{"compound": "Mo2AsP", "space_group": "P-6m2", "system": "on the lattice of Ta2AsP", "method": "WC", "calculated band gap [eV]": 0.00}
{"compound": "tetragonal As2B2GaSb", "space_group": "I-4m2, no. 119", "method": "HSE06@PBE", "calculated band gap [eV]": 0.91}
{"compound": "AlB2-type TaB2", "space_group": "P6/mmm", "system": "at 4 GPa", "method": "PBEsol", "calculated band gap [eV]": 0.00, "experiment": "TaB2 (P6/mmm) at ambient pressure: band gap 0 eV (metallic, no gap)"}
{"compound": "rock-salt MgS", "space_group": "Fm-3m", "method": "PBE", "calculated band gap [eV]": 2.75}